First-principles data

Compound	Space group	Theory	Remark	Formation energy referenced to the P-3 phases of K2TeO3 and Na2TeO3 [meV per atom]
trigonal NaKTeO3	No. 143	DFT (PBEsol)	doubtful: the cell and its end members may not have kept one structure	16.78